First-principles data

formula & symmetry & case & functional & remark & result \\
\hline
Ag2FeSnSe4 & Pmn21 & V substituting for Sn, 1 in 4 & LC-ωPBE & - & theoretical widest gap near the Fermi level 5.926 eV; theoretical gap between filled and empty levels 5.926 eV; net spin moment of the cell 1 μB; largest spin moment on one atom 3.573 μB \\
CaPd4In2Sn & R-3m, #166 & - & DFT-LDA & doubtful: it includes the strain energy of another functional's geometry & energy of formation -0.60 eV per atom \\
Na2YBiTe4 & P2/m & Pb substituting for Bi, 1 in 4 & HSE06 hybrid DFT & doubtful: it includes the strain energy of another functional's geometry & substitution energy 0.55 eV \\
SnGe2Si9 & Cm, #8 & Ga(Sn), 1 in 4 & r2SCAN meta-GGA & - & lattice constant a 17.15 Å; lattice constant b 3.915 Å; lattice constant c 7.857 Å; mean distance from the doped site to its 4 nearest neighbours 2.392 Å; change in volume per atom -1.027 % \\